{"formula": "baddeleyite (zirconia)", "case": "(010) face, film thickness 5.2 Å", "xc": "PET-OMAD-S (machine-learned potential)", "surface energy per unit area [J m-2]": 2.4, "measured": "ZrO2 (monoclinic, P21/c): mean surface energy 3.4 J/m² (surface enthalpy, anhydrous surface, averaged over facets, calorimetry on nanoparticles)"}
{"formula": "InBN2", "sg": "P-4m2, #115", "case": "In-site Pb, sublattice concentration 1/8", "xc": "PBE", "energy of substitution [eV]": 2.8}